First-principles data

| crystal | system | method | mean Born charge of zinc [e] | mean Born charge of zirconium [e] | mean Born charge of oxygen [e] |
|---|---|---|---|---|---|
| polar o-ZrO$_2$ with 3.12% of the cations replaced by Zn and 1.56% of the O sites left vacant as compensation | (111) thin film under +2% biaxial strain, one quasirandom Zr$_{31}$ZnO$_{63}$ supercell | r2SCAN+rVV10 | 2.41 | 5.34 | -2.67 |